Simulation summary

We ran r2SCAN-D4/SMD//B3LYP-D4 on the aqueous cleavage of the Si-H bond of Si(SiH3)3-H (a cluster model of silicon) by water (helped by HF) (3 further explicit waters, etchant at 1 mol/L, associative path) (remark: this method missed its lab check) and found that its overall free-energy barrier ΔG‡ (25 °C, largest climb from the reactants or any earlier minimum) is 124.0 kJ mol⁻¹ and its log10 of the reaction rate per bond in 1/s from the Eyring equation at 25 °C with 1 M etchant is -8.9.